Computed values

(0001) face of ruthenium with 25% of its hcp hollows filled by oxygen in a 2×2 superstructure, surface Ru atom (bonded to 9 Ru, and to I of the adsorbate; 1.2 Å below the adsorbate-free surface's top heavy atom; one of 2 alike) beside intact adsorbed TiI4, coverage 0.99 per nm²; r2SCAN+rVV10 (remark: partly dissociated, with a bond stretched by over 18%; at best metastable, as a reacted form is lower; a bond of the surface opens); shortest bond length Ru-Ru: 2.56 Å; longest bond length Ru-Ru: 2.73 Å; bond length Ru-I (to the adsorbate): 2.76 Å
gas-phase dissociative electron attachment e⁻ + Hf(NH2)(NMe2)2 → Hf(NH2)(NMe2)⁻ + NMe2; ωB97M-V//ωB97X-D3(BJ) (remark: not checked against measurements); thermochemical threshold energy at 0 K: 3.68 eV
the reactant complex of the gas-phase ligand exchange GeCl4 + Al(C2H5)3 → GeCl3CH2CH3 + Al(C2H5)2Cl, singlet; ωB97M-V//ωB97X-D3(BJ) (remark: not checked against measurements); enthalpy at 298 K relative to the separated reactants: -24.8 kJ/mol
gas-phase reaction HiPr-amd → CH3CH(CH3)NC(CH3)NC(CH3)CH3 + H2, HiPr-amd: N,N'-diisopropylacetamidine; PBE0-D3(BJ) (remark: the same calculation in ωB97M-V missed its lab check on main-group barriers); activation enthalpy at 298 K (one step): 213.0 kJ/mol; activation entropy at 298 K and 1 bar (one step): -13 J/(mol K)
the reaction SiH3Cl* → SiH2Cl* + H* on Si-terminated CoSi2(111); harmonic transition-state theory on RPBE//rev-vdW-DF2 (remark: DFT didn't follow the whole path; the reactant is unbound in this method, so this means little); log10 of the forward rate constant in s⁻¹ (200 °C): 8.7; log10 of the forward rate constant in s⁻¹ (300 °C): 9.4; log10 of the forward rate constant in s⁻¹ (400 °C): 9.9
amorphous WO3 surface bearing 4.1 OH groups per square nanometer, a model of the native oxide on W metal, reaction [C4H9S]* + MoCl5 → Cl* + [C4H9S]MoCl4 at a full inhibitor layer of butanethiol (bound by BuSH + OH* → C4H9S* + H2O; 4.1 per nm²), 1.46 nm² cell, gas at 10 Pa; transition-state theory on optB88-vdW//r2SCAN+rVV10 (remark: not checked against measurements; a lower path may exist; a structure isn't fully relaxed; an unconfirmed saddle; one patch of a glass that a learned potential made; other bonds change too; with estimated vibrations); log10 of the reverse rate constant in s⁻¹ (400 °C): 8.5
SiBr2I2 adsorbed on C49 TiSi2(021) with Si termination (a < c < b setting); optB88-vdW//rev-vdW-DF2 (remark: the same calculation in rev-vdW-DF2 missed its lab check; some starts fell apart, so it may be short-lived); adsorption energy (negative if bound): -0.69 eV; formation energy (against HBr(g), SiH4(g), HI(g) and H2(g)): -3.59 eV
O-site F dopant in low-density a-InGaZnO4 (4.75 g/cc), at an O site originally bonded to Ga at 1.82 Å, In at 2.06 Å, In at 2.11 Å; DD-PBE0 (remark: a learned potential made the glass; not checked against measurements; one site in one model; the ion has left its site, so it's more like an interstitial near a neutral vacancy); transition level below conduction band (+1/-1): -0.01 eV
O-site N dopant in a-Ga2O3, mean over sites; HSE06 (relaxed in HSE06) (remark: a learned potential made the glass; not checked against measurements, and a related check on crystals missed; the RPA puts such levels lower in energy); transition level below conduction band (+1/-1): 1.59 eV
gaseous Ru(EtCp), name: (ethylcyclopentadienyl)ruthenium; CCSD(T)//ωB97X-D3(BJ) (remark: not checked against measurements; a ground state's spin is unsure); adiabatic electron affinity: 0.65 eV; anion vertical detachment energy: 0.63 eV
β-phase Si3N4(0001) covered by 6.0 OH and 6.0 NH per nm², reaction N-H* + Hf(NMe2)4 → N-Hf(NMe2)3* + HNMe2 (Hf(NMe2)4 = tetrakis(dimethylamido)hafnium) at a full inhibitor layer of bis(dimethylamino)dimethylsilane (bound by SiMe2(NMe2)2 + H* → SiC4H12N* + C2H7N; 2.0 per nm²), less one molecule per cell,, 1.50 nm² cell; r2SCAN+rVV10 (remark: an unconfirmed saddle; other bonds change too; the slab has a lower form); reacting H-N distance at the transition state (shorter of two): 1.25 Å; reacting H-N distance at the transition state (longer of two): 1.41 Å; reacting Hf-N distance at the transition state (shorter of two): 2.17 Å; reacting Hf-N distance at the transition state (longer of two): 3.39 Å
gaseous Ru(CO)4(thf), thf: tetrahydrofuran; PBE0-D3(BJ); shortest Ru-C distance (centre to ligand): 1.849 Å; longest Ru-C distance (centre to ligand): 1.939 Å; Ru-O distance (centre to ligand): 2.191 Å; intrinsic atomic orbital charge on the central Ru: 0.54 e; Bader charge on the central Ru: 0.77 e
aqueous conversion of [HfCl4(H2O)2] (octahedral, singlet) to [HfCl4(H2O)4] (dodecahedral, singlet), balanced by liquid water; r2SCAN-D4/SMD//B3LYP-D4 with no outer waters (remark: not checked against measurements); standard Gibbs energy change at 25 °C: 34.6 kJ/mol
H_i near the SiO2/4H-SiC interface on the polar c-plane faces, 7.0 Å into the 4H-SiC from interface 2, the C face, (000-1), of 4H-SiC against SiO2, bonded to 1 C + 1 Si at charge +1, bonded to 4 Si at charge -1; r²SCAN (remark: one site in one model; the same calculation in HSE06 missed its lab check); effective correlation energy U (charge 0): -1.28 eV
substitutional N at the O site in a-InGaZnO with In:Ga:Zn = 5:1:3, at an O site originally bonded to Ga at 1.79 Å, Zn at 1.88 Å, In at 2.10 Å; r²SCAN (remark: a learned potential made the glass; not checked against measurements, and a related check on crystals missed; a single hole may be bound too weakly; one site in one model); transition level below conduction band (+1/0): 0.06 eV; transition level below conduction band (0/-1): -0.40 eV; transition level above valence band (+1/0): 0.92 eV; transition level above valence band (0/-1): 1.39 eV
α-aluminum(III) oxide, Al vacancy, charge -2, spin 1/2, about C1 symmetry, nucleus: Al with 6 O at 1.86 to 1.94 Å, 1.89 Å from the atom with the most spin; HSE06 (remark: the isotropic part lacks core polarization); isotropic ²⁷Al hyperfine coupling a: -19.6 MHz; axial ²⁷Al hyperfine coupling b (A∥ = a + 2b): 1.11 MHz